First-principles data

Calculations on In3Mg3PdRh2 [P-62m] with LDA yield an electronic density of states near the Fermi level (within about 0.4 eV) of 0.448 states/eV per atom.
With optB88-vdW, we obtain for a neutral missing P atom in AsGaIn2P2 [P-3m1] (24-atom supercell) an electronic density of states near the Fermi level (within about 0.4 eV) of 0.381 states/eV per atom.
With r2SCAN, we obtain for a neutral missing Ir atom in In5Ir [I4/mcm] (24-atom supercell) an electronic density of states near the Fermi level (within about 0.4 eV) of 0.364 states/eV per atom.
Calculations on AgCuPS4 [I-4] with PBEsol yield an electronic density of states near the Fermi level (within about 0.4 eV) of 0.569 states/eV per atom.
With HSE06, we obtain for Sc substituting for Cu in CaCuO2 [P4/mmm] (1 in 8) an electronic density of states near the Fermi level (within about 0.4 eV) of 0.129 states/eV per atom.
Calculations on Ni5Ta2 [C2/c] with HISS yield an electronic density of states near the Fermi level (within about 0.4 eV) of 0.542 states/eV per atom.
Calculations on a neutral Sc interstitial in Bi2PtSc6 [P31m] (27-atom supercell) with OFR2 yield an electronic density of states near the Fermi level (within about 0.4 eV) of 0.950 states/eV per atom.
With r2SCAN, we obtain for Ga3HfTl6Zr2 [Fmmm] an electronic density of states near the Fermi level (within about 0.4 eV) of 0.346 states/eV per atom, a highest Γ-point phonon frequency of the simulation cell of 170.9 cm-1 and an E_mix (ref. ZrTl2Ga and HfTl2Ga, both I4/mmm) of -0.493 meV/atom.
Calculations on Al3LaPt2 [P6/mmm] with PBEsol yield an electronic density of states near the Fermi level (within about 0.4 eV) of 0.527 states/eV per atom.
Calculations on Al2Co3Ga [P4/mmm] with r2SCAN+rVV10 yield an electronic density of states near the Fermi level (within about 0.4 eV) of 0.500 states/eV per atom.
With HSE06, we obtain for Ti2Al [P63/mmc] an electronic density of states near the Fermi level (within about 0.4 eV) of 0.725 states/eV per atom.
With AM05, we obtain for an In-for-Zn substitution in LaSiZn [P63/mmc] (1 out of 12) an electronic density of states near the Fermi level (within about 0.4 eV) of 0.588 states/eV per atom.
With HSE06, we obtain for BaEu3O10Ti4 [I4/mmm] an electronic density of states near the Fermi level (within about 0.4 eV) of 0.195 states/eV per atom, a degree of spin polarisation around E_F of 36.47 % and a maximum local spin moment of 6.885 Bohr magnetons.
Calculations on Ge2MgSrZn [I-4m2] with PBEsol yield an electronic density of states near the Fermi level (within about 0.4 eV) of 0.331 states/eV per atom.
With r2SCAN, we obtain for a neutral Ge-on-Cu antisite (4-fold site) in Y2Cu3GaGe4 [P-4m2] (30-atom cell) an electronic density of states near the Fermi level (within about 0.4 eV) of 0.300 states/eV per atom.
Calculations on a neutral interstitial O atom in Sc4Se3Te [Pmmm] (32-atom supercell) with r2SCAN (remark: doubtful: the average over energy may be far from the value at the Fermi level itself, and can even change the other way) yield an electronic density of states near the Fermi level (within about 0.4 eV) of 0.586 states/eV per atom.